Within scalar-relativistic r²SCAN, a free pair of neutral antimony and xenon atoms (lowest electronic state found, the interaction energy over the bare nuclei's repulsion) (remark: not checked against measurements) is found to have a screening function χ at an internuclear separation of 0.8 Å of 0.0159, a screening function χ at an internuclear separation of 0.9 Å of 0.0115, a screening function χ at an internuclear separation of 1 Å of 0.00825, a screening function χ at an internuclear separation of 1.1 Å of 0.00600, a screening function χ at an internuclear separation of 1.2 Å of 0.00445 and a screening function χ at an internuclear separation of 1.3 Å of 0.00336. Within CCSD(T)//ωB97X-D3(BJ), the gas-phase ion-pair formation e⁻ + BMe2I → BMe2⁺ + I⁻ + e⁻ (remark: not checked against measurements) is found to have a thermochemical threshold E_th(0 K) of 6.79 eV. Within rev-vdW-DF2, dissociation of adsorbed SiI2CH2CHCH2 into SiICH2CHCH2* and I* on Si-terminated NiSi2(111) (remark: not checked against measurements) is found to have a reaction energy at infinite separation of the adsorbed species of -0.34 eV. Within r²SCAN on r²SCAN+rVV10 geometries, a Ga atom (bonded to 3 N) of gaseous tris(diethylamido)gallium (Ga(NEt2)3) (isolated molecule) is found to have a ground-state QTAIM charge of Ga of 1.57 e and a Ga Bader charge (core-hole state, incl. hole charge) of 1.82 e. Within ωB97M-V/SMD//B3LYP-D4, the first intermediate in the aqueous cleavage of the Ge-Ge bond of GeH(GeH3)(OH)-GeH3 (a cluster model of germanium) by OH⁻ (3 further explicit waters, etchant at 1 mol/L, associative path; at this point: adduct) is found to have a Ge(central)–Ge(leaving) Wiberg index of 0.95, an IAO net charge q(Ge) of the central atom of 0.59 e and a leaving-germanium IAO charge of 0.22 e. Within HSE06 on r²SCAN geometries, a Ga atom (bonded to 4 O; 3.48 Å from the defect) at an O vacancy holding one H (charge +1; as H on metal; the missing O was bonded to 2 In and 1 Ga; nearest metals Ga at 2.0 Å, In at 2.1 Å, In at 2.7 Å, Ga at 3.0 Å and Zn at 3.3 Å) in amorphous InGaZnO4 of low density (5.53 g/cm³) (remark: such values missed their lab check; a learned potential made the glass) is found to have a nuclear quadrupole coupling constant C_Q of ⁷¹Ga of 22.7 MHz. Within RPBE//rev-vdW-DF2, H2 on the (111) surface of iridium precovered with 7.8 fluorine atoms per nm² (1.03 nm² cell) (remark: the same calculation in rev-vdW-DF2 missed its lab check on clean surfaces; an adsorbed state may be short-lived; it binds differently on the clean surface) is found to have a ΔE_ads relative to the clean surface (positive = weaker adsorption) of -0.49 eV. Within CCSD(T)//ωB97X-D3(BJ), the gas-phase addition reaction of MoO2Br2 with BH3 giving MoH(O)(BH2O)Br2 (remark: not checked against measurements; its basis overbinds saddles with such heavy atoms, so the barrier is probably too low) is found to have a 298 K enthalpy of the transition structure for elementary step 2 of 2 on the singlet PES relative to infinitely separated reactants of -45.1 kJ mol⁻¹. The reaction SiMe3(NHSiMe3) → hmds* + H* (by N-H scission; SiMe3(NHSiMe3) = hexamethyldisilazane) on bare Mo(110) (1.12 nm² cell, gas at 10 Pa) was studied in transition-state theory on rev-vdW-DF2//r²SCAN+rVV10 (remark: this method missed its lab check on sticking probabilities; assumes that the H is carried off; with estimated vibrations), where its lg(r_net / s⁻¹) per site, competing pathways excluded, T = 150 °C equals 0.7, its lg(r_net / s⁻¹) per site, competing pathways excluded, T = 250 °C equals 0.1, its lg(r_net / s⁻¹) per site, competing pathways excluded, T = 350 °C equals -0.2 and its lg(r_net / s⁻¹) per site, competing pathways excluded, T = 450 °C equals -0.4. Within optB88-vdW//rev-vdW-DF2, the reaction NH3* → NH2* + H* on Ru(0001) precovered with 1.3 dmpd per nm² (1.59 nm² cell, dmpd: 2,4-dimethylpentadienyl) (remark: the same calculation in rev-vdW-DF2 missed its lab check on clean surfaces' barriers; any barrier to entering the layer is left out) is found to have a transition-state level on the energy profile, with the gas-phase reactant as zero of 0.29 eV. Within optB88-vdW//rev-vdW-DF2, SiCl2 adsorbed on the Rh(111) surface precovered with 7.9 × 10^14 CO/cm² (1.01 nm² cell) (remark: the same calculation in rev-vdW-DF2 missed its lab check on clean surfaces) is found to have an adsorption energy (negative values indicate binding) of -2.90 eV and a ΔE_ads relative to the clean surface (positive = weaker adsorption) of 0.44 eV. the gas-phase reaction Sn(OiPr)4 → Sn(OH)(OiPr)3 + propene was studied in transition-state theory on r²SCAN-D4//PBE0-D3(BJ) (remark: not checked against measurements), where its log10 of the high-pressure-limit unimolecular rate constant k∞ in s⁻¹ at 200 °C equals -10.5, its log10 of the high-pressure-limit unimolecular rate constant k∞ in s⁻¹ at 300 °C equals -6.1 and its log10 of the high-pressure-limit unimolecular rate constant k∞ in s⁻¹ at 400 °C equals -3.0. Within DD-RSH-CAM, substitutional Sr on the Si site in β-silicon nitride (remark: a charge may not be stable) is found to have a no-phonon line energy for electron trapping by the defect in charge state -1 of 3.84 eV, a relaxation energy for electron capture in charge state -1 of 0.98 eV, an avg. phonon energy (e⁻ capture at q = -1) of 100 meV, a lower limit of the Huang-Rhys parameter for electron capture at q = -1 of 9.8, a classical barrier for nonradiative electron capture in the -1 charge state of 2.06 eV and a PL band maximum ħω_max for radiative capture of a CBM electron in charge state -1 of 2.85 eV. Within transition-state theory on optB88-vdW//r²SCAN+rVV10 (no better than guessing on published processes), the initial uptake of HfCl4 after the inhibitor aniline (100 Pa; a full layer wherever it stays) on bare TiN(100) versus amorphous SiO2 with 4.1 OH per nm² (precursor at 10 Pa) (remark: r2SCAN+rVV10 missed its lab check on sticking probabilities; first steps on ideal surfaces, not a film's selectivity; one patch of a glass that a learned potential made; the slab has a lower form; this approach missed its lab check on selectivity; uptake on TiN(100) is rough) is found to have a log₁₀ of the uptake-rate ratio of TiN(100) to SiO2 at 150 °C of -19.1, a log₁₀ of the uptake-rate ratio of TiN(100) to SiO2 at 250 °C of -16.4 and a log₁₀ of the uptake-rate ratio of TiN(100) to SiO2 at 350 °C of -14.5. Within scalar-relativistic PBE0, a free pair of neutral rubidium and iodine atoms (lowest electronic state found, relative to the separate atoms) (remark: not checked against measurements) is found to have an interaction energy ΔE_int at 0.3 Å of 11396.8 eV, an interaction energy ΔE_int at 0.35 Å of 7805.6 eV, an interaction energy ΔE_int at 0.4 Å of 5384.6 eV, an interaction energy ΔE_int at 0.45 Å of 3828.5 eV, an interaction energy ΔE_int at 0.5 Å of 2823.0 eV and an interaction energy ΔE_int at 0.6 Å of 1645.6 eV. Within r²SCAN+rVV10, the reaction N-H* + Hf(NEtMe)4 → N-Hf(NEtMe)3* + HNEtMe (first ligand exchange) on α-cristobalite SiO2(101) with 4.9 × 10¹⁴ NH2 groups per cm² (1.63 nm² cell) (remark: the surface is metastable, as it has a lower form) is found to have a zero-point energy correction to the activation energy from the adsorbed state of -0.09 eV, a zero-point energy correction to the transition-state energy relative to the separated reactants of -0.08 eV, a ZPE(adsorbed state before reaction) − ZPE(separated reactants) of 0.01 eV and a ΔE_ZPE of the overall reaction, from separated reactants to separated products of 0.02 eV.